When a neutral Al-on-Sb antisite (Al_Sb) in ordered In0.5Al0.5As0.5Sb0.5 [Pmmn, no. 59] (pure-element reservoirs, 32-atom supercell) is calculated with LDA (remark: doubtful: it includes the strain energy of another functional's geometry), the E_form is 0.30 eV.
When a neutral Zn-on-Rh antisite (Zn_Rh) in ZnRh3Ca2 [R-3m, no. 166] (pure-element reservoirs, 24-atom supercell) is calculated with r2SCAN, the E_form is -0.18 eV.
When the MgCaGe(100) surface [Pnma, no. 62] (d_slab = 7.4 Å) is calculated with LDA (remark: doubtful), the electron work function is 1.62 eV.
We ran MACE-MPA-0 (machine-learned potential) on Pd substituting for Ni in LaNiP [P63/mmc] (1 in 12) and found that its substitutional energy is -0.33 eV.